Calculated properties

Task: estimate the rev-vdW-DF2 result for the band of the scissor of CH2 bonded to C and Si (one mode per cell) at the reacting site after the step Si-H* + Si(nPr)(OMe)3 → Si-Si(nPr)(OMe)2* + MeOH on 2×1-reconstructed (100) face of silicon with one hydrogen atom chemisorbed on every dimer atom (simulation cell of 1.2 nm²) (remark: the product may have lower forms).
Answer: harmonic frequency ω 1388 cm⁻¹

Q: What does r2SCAN-D4/SMD//B3LYP-D4 with 12 explicit outer waters give for the solution-phase equilibrium [Zn(HSO₄)(H₂O)₅]⁺ ⇄ [Zn(SO₄)(H₂O)₅] + H⁺ (solvent: water) (ligand, in any protonation state: sulfate) (remark: the same calculation in ωB97M-V/SMD missed its lab check; the method's mean absolute error on like measurements is 2.6 log units)?
A: The acid ionization constant (pK_a) at 25 °C is -2.3.

Task: estimate the scalar-relativistic r2SCAN result for a neutral Si atom interacting with a neutral Ru atom in vacuum (putative electronic ground state).
Answer: energy of the highest occupied orbital at an internuclear distance of 0.2 Å -5.42 eV, energy of the highest occupied orbital at an internuclear distance of 0.25 Å -5.24 eV, energy of the highest occupied orbital at an internuclear distance of 0.3 Å -5.06 eV, energy of the highest occupied orbital at an internuclear distance of 0.35 Å -4.89 eV, energy of the highest occupied orbital at an internuclear distance of 0.4 Å -4.21 eV and energy of the highest occupied orbital at an internuclear distance of 0.45 Å -4.27 eV

Q: What does RPBE + dilute-defect thermodynamics give for TiSi (titanium monosilicide) in Pnma (Si-rich by 0.2 at.%) (remark: the same calculation in r2SCAN missed its lab check on diffusion in compounds; a lower path may exist)?
A: The Arrhenius activation energy of D_a for the Si antisite-vacancy pair at 300 °C, including defect formation and migration is 3.36 eV and the Arrhenius activation energy of D_a for the Ti antisite-vacancy pair at 300 °C, including defect formation and migration is 12.14 eV.

Q: What does r²SCAN give for the midpoint of the 1/6[112̄](111) slip path in a random fcc Ag₀.₉₁₇Sn₀.₀₈₃ alloy (no segregation) (remark: rough)?
A: The normal displacement across the fault (positive for expansion) is 0.07 Å.

Q: What does rev-vdW-DF2 give for an ordered monolayer of the thiol C6H6S (R-SH → RS* + ½ H2, R = phenyl) on bare Cu(100) surface (3.94 × 10¹⁴ molecules/cm², 2 per cell) (remark: without the metal adatoms that real thiolates bind)?
A: The mean count of surface attachment bonds is 4 per molecule and the mean bonding distance between sulfur in the molecule and copper in the surface is 2.34 Å.

Q: What does HSE06-D3(BJ)//r2SCAN+rVV10 give for the etch step (*Ge)2(*GeH)GeH + NH3(g) → (*Ge)(*GeH)GeH(NH2) + *GeH (NH3 breaking the Ge-Ge back bond) on (2×1) Ge(100) with one hydrogen atom chemisorbed on each atom of the surface dimers (in-plane cell area of 1.28 nm²) (remark: r2SCAN+rVV10 missed its lab check on barriers)?
A: The ΔE‡ relative to the adsorbed reactants is 1.81 eV, the ΔE‡ measured from the separated reactants is 1.53 eV, the reverse barrier is 0.51 eV and the overall activation energy (maximum energy increase from any state to any subsequent state) is 1.81 eV.

Task: estimate the r²SCAN result for an O atom (bonded to 4 In; 3.04 Å from the defect) at an O vacancy (charge 0; the missing O was bonded to 3 In; nearest metals In at 1.7 Å, In at 2.1 Å, In at 2.3 Å, In at 3.3 Å and In at 4.0 Å) in amorphous In₂O₃ (remark: not checked against measurements; a learned potential made the glass; the structure isn't a minimum in HSE06; it may ionize in a larger cell; with the core hole its sign may differ).
Answer: initial-state O 1s core-level binding energy shift relative to the O average in the defect-free film 0.09 eV and initial-state ΔBE(O 1s) vs. the same atom without the defect -0.02 eV

Task: estimate the ωB97M-V//ωB97X-D3(BJ) result for gaseous CuCl(py) (name: chloro(pyridine)copper) (remark: not checked against measurements).
Answer: vertical electron affinity 0.52 eV, electron affinity (adiabatic) 0.82 eV and VDE of the anion 0.94 eV

Q: What does rev-vdW-DF2 give for solid Rh(C8H12)(C7H7O) (C8H12 has SMILES CC1=C(C)C(C)=C1C, C7H7O has SMILES CC([O-])=C1C=CC=C1) (molecular crystal, space group P1̄, Z = 2 in the primitive cell, hypothetical structure based on the Co analogue)?
A: The D_calc is 1.572 g/cm³.

Q: What does r2SCAN+rVV10 give for the reaction Si-H + H2S → Si-SH + H2 of one molecule with one Si-H bond in hydrogenated a-SiCN containing 39 atom % H (Si₃₆N₂₂C₂₈H₅₄ supercell) (at one 1.49 Å bond picked for a low transition state, with the attacked Si bonded to 1 H, 2 N and 1 C, and the leaving H to 1 Si, with the molecule beside it, before it reacts) (remark: the glass is a bond-switching model)?
A: The QTAIM charge of the attacked Si center is 2.89 e, the Bader charge of the leaving hydrogen is -0.69 e, the QTAIM charge of the molecule's S atom is 0.03 e and the QTAIM charge of the transferred H atom is -0.02 e.

Task: estimate the r²SCAN result for a single F-for-O substitution in an amorphous oxide with cation composition In:Ga:Zn = 3:1:1 (O site originally coordinated by two Zn at 2.00 and 2.06 Å and two In at 2.12 and 2.21 Å) (remark: a learned potential made the glass; not checked against measurements; one site in one model).
Answer: V_O filling energy per ½F₂ (charge 0 vacant, +1 occupied, ε_F at the CBM, negative if energy is released) -5.32 eV and V_O filling energy per ½F₂ (charge +2 vacant, +1 occupied, ε_F at the CBM, negative if energy is released) -4.52 eV

Task: estimate the r2SCAN ΔSCF on r2SCAN+rVV10 geometries result for a C atom (in C6H6N; bonded to H and 2 C, and to Mo of the surface; C-C 1.43 to 1.45 Å, C-surface Mo 2.39 Å) of the adsorbed product of the step aniline → NHPh* + H* (aniline dissociates at a bond to H) on clean Mo(110) surface (coverage 0.89 × 10¹⁴ cm⁻²) (remark: its lab check passed, but had no case like this; the product may have lower forms).
Answer: E_B(C 1s) (E_F = 0, calibrated to one experimental line) 284.51 eV

Q: What does a collision-limit estimate on ωB97M(2)//PBE0-D3(BJ) give for the gas-phase reaction ReEt(CO)5 → ReEt(CO)4 + CO (remark: not checked against measurements)?
A: The log10 of the upper limit to the high-pressure-limit rate constant (s⁻¹) at 200 °C is 4.3, the log10 of the upper limit to the high-pressure-limit rate constant (s⁻¹) at 300 °C is 6.5 and the log10 of the upper limit to the high-pressure-limit rate constant (s⁻¹) at 400 °C is 8.1.

Task: estimate the ωB97M-V without VV10//ωB97X-D3(BJ) result for gaseous YCl2 (name: yttrium dichloride) (remark: not checked against measurements).
Answer: rotationally averaged electronic polarisability in the static limit 17.1 Å^3

Q: What does GGA-PBEsol give for the vacancy–boron complex (Va_{Si}–B_{Si}) in 4H-carborundum in P6₃mc (in the lowest-energy configuration along its migration path) (remark: a rival form or path lies close; the supercell may bias an open shell's anisotropy; not checked against measurements)?
A: The lowest principal value of the force dipole tensor at defect charge q = 0 (positive when it dilates the crystal) is -34.7 eV, the P_2 (q = 0), elastic dipole tensor eigenvalue with P_1 ≤ P_2 ≤ P_3 (positive for expansion) is -15.8 eV and the largest principal value of the elastic dipole tensor in charge state 0 (positive for lattice expansion) is -7.9 eV.

Task: estimate the RPBE-D3//r2SCAN+rVV10 result for SiCl₄ adsorbate on the (110) face of fluorinated rutile GeO₂, 5.6 terminal F/nm² and 5.6 bridging F/nm² (molecular adsorption, coverage 0.93 nm⁻²) (remark: not checked against measurements; depends on the slab's thickness).
Answer: E_ads (negative for stable adsorption) -0.32 eV

Q: What does harmonic transition-state theory on r2SCAN+rVV10//rev-vdW-DF2 give for the reaction H2O* → OH* + H* on Al/Ni-terminated NiAl(110) precovered with 10.7 O per nm² (0.94 nm² cell) (remark: the same calculation in rev-vdW-DF2 missed its lab check on clean surfaces' barriers; the surface itself rearranges; the barrier may be too high, as the path starts above the reactants' lowest state)?
A: The log10 of the rate constant of the forward reaction in s⁻¹ at 200 °C is 3.6, the log10 of the rate constant of the forward reaction in s⁻¹ at 300 °C is 5.2 and the log10 of the rate constant of the forward reaction in s⁻¹ at 400 °C is 6.4.

Task: estimate the ωB97X-D3(BJ) result for gaseous Ag(OH)⁻ (doublet, anion of: hydroxosilver).
Answer: zero-point energy 0.299 eV

Task: estimate the rev-vdW-DF2//r2SCAN+rVV10 result for an inhibitor layer of CF3COOH (bound by CF3COOH + OH* → C2O2F3* + H2O) on amorphous HfO₂ with 6.7 OH per 100 Å² of surface (supercell area of 1.19 nm²) (remark: r2SCAN+rVV10 missed its lab check on layers' densities and losses; one patch of a glass that a learned potential made).
Answer: reaction energy per additional molecule on increasing the coverage from 0 to 0.8 nm⁻² -0.79 eV, reaction energy per additional molecule on increasing the coverage from 0.8 to 1.7 nm⁻² -0.75 eV, reaction energy per additional molecule on increasing the coverage from 1.7 to 2.5 nm⁻² -0.61 eV, reaction energy per additional molecule on increasing the coverage from 2.5 to 3.3 nm⁻² -0.45 eV, reaction energy per additional molecule on increasing the coverage from 3.3 to 4.2 nm⁻² -0.02 eV and reaction energy per additional molecule on increasing the coverage from 4.2 to 5 nm⁻² 0.39 eV

Task: estimate the LAK on r2SCAN geometries result for an In atom (neighbours O at 2.09, 2.09, 2.16, 2.24, 2.24 and 2.29 Å; nearest metal Ga at 3.02 Å; 4.97 Å from the defect) at an O vacancy holding one H (charge 0; as H on metal; the missing O was bonded to 1 Ga and 2 Zn; nearest metals Ga at 1.7 Å, Zn at 1.8 Å, Zn at 2.2 Å, Zn at 2.6 Å and Ga at 3.2 Å) in amorphous In-Ga-Zn oxide (In:Ga:Zn = 1:3:6) (remark: not checked against measurements; a learned potential made the glass; the isotropic part lacks core polarization; this form is never the stable one in HSE06).
Answer: a_iso(¹¹⁵In) 85.0 MHz, smallest-magnitude eigenvalue of the In-115 hyperfine matrix 82.0 MHz, second-strongest principal hyperfine coupling to the indium-115 nucleus 82.0 MHz and ¹¹⁵In hyperfine interaction along the principal axis of strongest coupling 90.0 MHz

Q: What does ωB97M-V//r2SCAN+rVV10 give for PCl₃ precursor or gas species adsorbed on hydroxylated anatase TiO₂(001), terminal OH site density 4.7/nm² (molecular adsorption, coverage 0.78 nm⁻²) (remark: not checked against measurements; the real surface's reconstruction is left out)?
A: The E_ads (negative for stable adsorption) is -0.58 eV.

Task: estimate the r2SCAN+rVV10 result for V_O at the 180° (110) domain wall in orthorhombic Pca2_1 Hf₀.₅Zr₀.₅O₂ (with the tetragonal pattern reversed and the polar layers in register, cations ordered in planes that alternate along c, charge 0, defect at (0.25, 0.75, 0.25) of the non-polar parent's cell, 3-fold O site, one defect per 74 Å² of wall, wall moving with oxygen crossing the cation plane) (remark: not checked against measurements; depends on the cell's width).
Answer: E_a for the wall step through the defect, easier direction 0.215 eV, activation energy for the domain wall to step through the defect (harder direction) 0.456 eV, highest overall energy barrier for domain-wall motion past the defect in the easier direction 0.538 eV, overall activation energy for the domain wall to cross the defect, harder direction 0.549 eV and ΔE‡ for motion of the undefected domain wall, same area of wall 0.245 eV

Q: What does HSE give for a vacant nitrogen site (Va_{N}) in AlN (aluminium nitride) (charge 0, spin 1/2, about Cs symmetry, nucleus: N with 4 Al at 1.88 to 1.90 Å, 3.59 Å from the atom with the most spin, mean of 2 alike)?
A: The ¹⁴N isotropic hyperfine coupling constant is 9.13 MHz, the dipolar hyperfine coupling T of ¹⁴N (A∥ = A_iso + 2T) is 1.07 MHz, the ¹⁴N nuclear quadrupole coupling constant is 0.19 MHz, the electric field gradient asymmetry parameter is 0.79, the spin-up minus spin-down electron count in the atom's Voronoi cell is 0.024 electrons and the atomic s spin population ρ_s (PAW sphere) is 0.003 electrons.

Task: estimate the transition-state theory on r2SCAN+rVV10 result for the reaction N-H* + Hf(MeCp)2Me(OMe) → N-Hf(MeCp)2Me* + MeOH (Hf(MeCp)2Me(OMe) = methoxo(methyl)bis(methylcyclopentadienyl)hafnium) at a full inhibitor layer of acetic acid (bound by AcOH + NH2* → C2H3O2* + NH3; 4.3 per nm²) on a-Si₃N₄ with 4.3 NH₂/nm² and 4.3 NH/nm² (surface cell area 1.16 nm², p = 10 Pa) (remark: not checked against measurements; a spectator ligand has slipped on or left its metal; its edge-sharing tetrahedra may be unusually reactive; one patch of a glass that a learned potential made; the slab has a lower form; with estimated vibrations).
Answer: log10 of the net rate per site in s⁻¹ at 150 °C, ignoring competing reactions -23.4, log10 of the net rate per site in s⁻¹ at 250 °C, ignoring competing reactions -19.9 and log10 of the net rate per site in s⁻¹ at 350 °C, ignoring competing reactions -17.5

Q: What does transition-state theory on ωB97M-V//r2SCAN+rVV10 give for the reaction [C5H7O2]* + Ru(tmm)(CO)3 → [C5H7O2]Ru(tmm)(CO)2* + CO (Ru(tmm)(CO)3 = tricarbonyl(trimethylenemethane)ruthenium) at a full inhibitor layer of acetylacetone (enol) (bound by Hacac + OH* → C5H7O2* + H2O; 3.6 per nm²), less one molecule per cell, on amorphous Al₂O₃ with 7.2 OH per 100 Å² of surface (surface cell area 1.11 nm², p = 10 Pa) (remark: not checked against measurements; an unconfirmed saddle; one patch of a glass that a learned potential made; the slab has a lower form; with estimated vibrations)?
A: The log10 of the net rate per site in s⁻¹ at 150 °C, ignoring competing reactions is -17.2, the log10 of the net rate per site in s⁻¹ at 250 °C, ignoring competing reactions is -14.2 and the log10 of the net rate per site in s⁻¹ at 350 °C, ignoring competing reactions is -12.2.

Q: What does rev-vdW-DF2//r2SCAN+rVV10 give for the reaction HfCl4 → HfCl3* + Cl* at a full inhibitor layer of butylamine (bound by BuNH2 → C4H10N* + ½ H2; 6.1 per nm²) on clean W(110) surface (supercell area of 1.48 nm²) (remark: not checked against measurements)?
A: The ΔE_rxn (separated reactants → adsorbed products) is 1.81 eV.

Task: estimate the transition-state theory on r2SCAN+rVV10 result for TaCl5 adsorbed on a full inhibitor layer of (dimethylamino)trimethylsilane (bound by SiMe3(NMe2) + H* → SiC3H9* + C2H7N; 2.8 per nm²) on amorphous SiO₂ with 4.1 OH per 100 Å² of surface (supercell area of 1.45 nm²) (remark: not checked against measurements; one patch of a glass that a learned potential made; the slab has a lower form; with estimated vibrations).
Answer: log10 k_des (k_des in s⁻¹) for desorption of the intact molecule at 250 °C 13.0

Task: estimate the PBE0-D3(BJ) result for gaseous Al(N(CH3)2)Br2.
Answer: Al–Br(ligand) bond length at the Al centre 2.24 Å, Al–N(ligand) bond length at the Al centre 1.754 Å, IAO partial charge of the central Al atom 0.94 e and Bader charge on the central Al 2.35 e

Q: What does PBE0-D3(BJ)//ωB97X-D3(BJ) give for the gas-phase dissociative ionization e⁻ + SiMe3(OH) → SiMe2(OH) + CH3⁺ + 2 e⁻ (remark: not checked against measurements)?
A: The E_th (thermochemical, 0 K) is 13.81 eV.

Task: estimate the PBE0-D3(BJ)//ωB97X-D3(BJ) result for dissociative electron capture by gaseous Re(O)H to give ReH⁻ and atomic oxygen (remark: not checked against measurements; includes a large, rough spin-orbit shift; a ground state's spin is unsure).
Answer: E_th (thermochemical, 0 K) 5.52 eV

Task: estimate the HSE06//r2SCAN+rVV10 result for the reaction 1/2 H2(g) → H(surface) on single-layer MoS₂ with 11.5 adsorbed H atoms per nm² (cell area 1.40 nm²) (remark: not checked against measurements; a rebuilt layer, which a real surface needn't reach).
Answer: average reaction energy from zero to this coverage 0.88 eV and mean reaction energy between 8.6 nm⁻² and this coverage 0.74 eV